manganese titanate-I by r2SCAN+U, with HSE06's ε∞ -> highest zone-centre vibrational frequency including the LO shift 763 cm⁻¹
monoclinic SrLaZnRuO$_6$ (Pc) by r2SCAN, with HSE06's ε∞ -> highest zone-centre vibrational frequency including the LO shift 714 cm⁻¹, zero-frequency birefringence 0.276
orthorhombic YMoO$_3$ (Pnma) by r2SCAN+U+rVV10, with HSE06's ε∞ -> highest zone-centre vibrational frequency including the LO shift 694 cm⁻¹, zero-frequency birefringence 0.796
pyrochlore gadolinium zirconate by r2SCAN, with HSE06's ε∞ -> highest zone-centre vibrational frequency including the LO shift 769 cm⁻¹, greatest of the three principal refractive indices 2.05
MgVO3 (P-1) by r2SCAN+U, with HSE06's ε∞ -> highest zone-centre vibrational frequency including the LO shift 875 cm⁻¹
orthorhombic Gd$_5$Y$_3$O$_{12}$ (I2$_1$2$_1$2$_1$) by r2SCAN, with HSE06's ε∞ -> highest zone-centre vibrational frequency including the LO shift 608 cm⁻¹
MnGaGeO5 (Pnnm) by r2SCAN+U, with HSE06's ε∞ -> highest zone-centre vibrational frequency including the LO shift 907 cm⁻¹
monoclinic Y$_2$MnFeO$_6$ (P2$_1$/c) by r2SCAN+U, with HSE06's ε∞ -> highest zone-centre vibrational frequency including the LO shift 707 cm⁻¹, greatest of the three principal refractive indices 2.27
monoclinic Ba$_2$Bi$_2$O$_2$Te$_3$ (C2/m) by r2SCANh -> highest zone-centre vibrational frequency including the LO shift 544 cm⁻¹
tetragonal MgMnTe$_2$ (I$\bar{4}$2d) by r2SCAN, with PBEsol+U's ε∞ -> highest zone-centre vibrational frequency including the LO shift 269 cm⁻¹
monoclinic Mn$_2$VO$_5$ (C2/c) by r2SCAN+U, with PBEsol+U's ε∞ -> highest zone-centre vibrational frequency including the LO shift 907 cm⁻¹, zero-frequency birefringence 0.77
GdTiTaO6 (P312) by r2SCAN+U, with HSE06's ε∞ -> highest zone-centre vibrational frequency including the LO shift 760 cm⁻¹, greatest of the three principal refractive indices 2.15
orthorhombic Cu$_2$Sc$_2$O$_5$ (Pna2$_1$) by r2SCAN+U, with HSE06's ε∞ -> highest zone-centre vibrational frequency including the LO shift 702 cm⁻¹
FeVSbO6 (P42nm) by r2SCAN+U, with HSE06's ε∞ -> highest zone-centre vibrational frequency including the LO shift 802 cm⁻¹, greatest of the three principal refractive indices 2.41
monoclinic MnFe$_3$Nb$_8$O$_{24}$ (P2) by r2SCAN+U, with HSE06's ε∞ -> highest zone-centre vibrational frequency including the LO shift 878 cm⁻¹
monoclinic Cu$_2$NiSiO$_5$ (C2/m) by r2SCAN+U, with HSE06's ε∞ -> highest zone-centre vibrational frequency including the LO shift 1017 cm⁻¹, zero-frequency birefringence 0.242